First-principles data

According to LDA on r²SCAN+rVV10 geometries, a substrate-free ZrO2 film 6 cation layers thick, cut parallel to the (010) plane of the monoclinic P21/c crystal (double-sided HCl adsorption, 2 per side per 27 Å² cell) (remark: not checked against measurements; sensitive to the arrangement of H) has an absolute vacuum-level difference between the two surfaces of 0.00 eV.